formula & symmetry & system & theory & result \\
\hline
monoclinic In$_{2}$GaP$_{2}$As & Cm & neutral V$_{P}$ center (site 1 of 4), 36-atom cell & DFT-r2SCAN & calculated energy of the lowest unoccupied state relative to the highest occupied state 0.000 eV \\
monoclinic ordered AlAs$_{0.5}$Sb$_{0.5}$ & Pm & Cd$_{Al}$ center (site 5 of 6), 8.33% Cd & DD-RSH-CAM & calculated energy of the lowest unoccupied state relative to the highest occupied state 0.000 eV \\
gallium(III) phosphide & - & Se$_{Ga}$ center, 6.25% Se & HSE12 & calculated energy of the lowest unoccupied state relative to the highest occupied state 0.817 eV; total magnetic moment per cell 1 μB; maximum spin magnetic moment on a single atom 0.269 μB \\
monoclinic Ag$_{2}$HgGeS$_{2}$Se$_{2}$ & C2 & - & DFT-PBEsol & calculated energy of the lowest unoccupied state relative to the highest occupied state 0.064 eV \\
trigonal lutetium trihydride & - & Ca$_{Lu}$ center, 1 in 6 & DFT-r2SCAN & calculated energy of the lowest unoccupied state relative to the highest occupied state 0.000 eV \\
orthorhombic Ga$_{2}$Al$_{2}$N$_{3}$P & Cmm2 & neutral P$_{N}$ center (site 2 of 2), 32-atom cell & BEEF-vdW & calculated energy of the lowest unoccupied state relative to the highest occupied state 0.000 eV \\
rhombohedral Na$_{3}$AsSe$_{3}$ & R3c & Ge$_{As}$ center, 1 in 4 & PBE0 & calculated energy of the lowest unoccupied state relative to the highest occupied state 1.935 eV; total magnetic moment per cell 1 μB; maximum spin magnetic moment on a single atom 0.219 μB \\
tetragonal Ba$_{3}$InS$_{4}$Cl & I4/mcm & neutral V$_{In}$ center, 36-atom cell & DFT (LDA) & calculated energy of the lowest unoccupied state relative to the highest occupied state 0.369 eV \\